DFT results

r2SCAN predicts that Cs2LuF5 in I-4m2, tetragonal has a crystallographic density D_x of 4.82 g/cm^3, a ΔE vs. competing phases of 78 meV/atom and an E_coh per atom of 4.89 eV/atom.
HSE06 gives Li3NbO4 in Pmn21, orthorhombic a calculated VBM–CBM gap of 7.12 eV.
r2SCAN gives Sr3Ca in Pm-3m a cell volume per atom of 53.2 Å³/atom.
r2SCAN gives Sr2AcGa2N3 in I4/mmm a crystallographic density D_x of 6.27 g/cm^3, an E_coh per atom of 4.25 eV/atom and a DOS at E_F of 0.25 per eV per atom.
r2SCAN, from the optical spectrum gives Cu2BeZn in Fm-3m, cubic a plasma frequency of the Drude term of 9.62 eV.
HSE06 predicts that ordered Mg0.5Cd0.5SiSe3 in C2, monoclinic has a calculated minimum direct band gap of 3.40 eV.
HSE06 predicts that SrZnGe2O6 in Cm, monoclinic has an E_form of -1.98 eV/atom.
r2SCAN+rVV10 predicts that Ba6Ti5GeO18 in Amm2, orthorhombic has an E_form of -3.31 eV/atom.
HSE06+D3 predicts that HgIF in I212121, orthorhombic has a calculated VBM–CBM gap of 2.75 eV.
RPBE gives NdTbO3 in P3m1, trigonal (compare: mixture) (remark: 4f levels left out) a GGA-RPBE atomic volume of 15.35 Å³/atom and a RPBE formation energy of -3.199 eV/atom.
r2SCAN+rVV10 gives ordered In0.5Al0.5Te in I4/mcm, tetragonal an E_form of -0.45 eV/atom.
a calculation of effective masses (r2SCAN on HSE06's structure, without spin-orbit coupling) predicts that BaSrBiTaO6 in R3 has an energy separation between the VBM and the opposite-spin valence band edge of 0.00 eV.
HSE06 gives cubic HfMo2O8 in P213, cubic a calculated minimum direct band gap of 5.09 eV.
r2SCAN+rVV10 gives Tl2GeSe2 in R-3m, rhombohedral a crystallographic density D_x of 7.74 g/cm^3, a ΔE vs. competing phases of 116 meV/atom, an E_coh per atom of 3.14 eV/atom and a DOS at E_F of 0.03 per eV per atom.
r2SCAN predicts that Sc3Be8P8 in P-3m1, trigonal has a crystallographic density D_x of 2.69 g/cm^3, an E_coh per atom of 4.43 eV/atom and a DOS at E_F of 0.229 per eV per atom.
PBE predicts that PaRhGa2 in Cmcm, orthorhombic has a cell volume per atom of 18.3 Å³/atom.